DFT-HSE06 gives the (10-10) surface of TiIrPt [P63/mmc] (11.3 Å film) (remark: doubtful: it includes the strain energy of another functional's geometry) a surface energy σ of 2.17 J/m².

r²SCAN+rVV10 gives a (010) slab of AgMnO4 [P21/c] (film thickness 8.3 Å) (remark: doubtful: it includes the strain energy of another functional's geometry) a surface energy σ of 0.42 J/m².

DFT-r2SCAN predicts that a (100) slab of Sr4Au2N [I4/mmm] (film thickness 10.1 Å) has a surface energy σ of 0.48 J/m².

r²SCAN+SOC gives a (010) slab of Sr2SbSnP [P21/m] (film thickness 13.2 Å) (remark: doubtful: it includes the strain energy of another functional's geometry) a surface energy σ of 0.62 J/m².

DFT-r2SCAN predicts that a (110) slab of Sc5Co4Pd [P4/mmm] (film thickness 8.7 Å) has a surface energy σ of 1.80 J/m².

DFT-HSE06 predicts that a (100) slab of YPd3Au4 [I4/mmm] (film thickness 6.1 Å) (remark: doubtful: it includes the strain energy of another functional's geometry) has a surface energy σ of 1.15 J/m².

DFT (LDA) gives a (100) slab of CaNiSiGe2 [I4mm] (film thickness 4.2 Å) (remark: doubtful: it includes the strain energy of another functional's geometry) a surface energy σ of 1.13 J/m².

revTPSS gives a (11-20) slab of LiBC [P63/mmc] (film thickness 5.5 Å) (remark: doubtful: it includes the strain energy of another functional's geometry) a surface energy σ of 2.73 J/m².